compound  case  functional  remark  dTS(H–I), reacting atoms [Å]  dTS(Ti–O), reacting atoms [Å]  dTS(O–H), reacting atoms [Å]  dTS(Ti–I), reacting atoms [Å]
amorphous SiO2 with 4.1 OH per nm²  reaction O-H* + TiI4 → O-TiI3* + HI at a full inhibitor layer of (dimethylamino)trimethylsilane (bound by SiMe3(NMe2) + H* → SiC3H9* + C2H7N; 2.8 per nm²), less one molecule per cell,, 1.45 nm² cell  r2SCAN+rVV10  one patch of a glass that a learned potential made; the slab has a lower form  1.88  1.98  1.26  3.89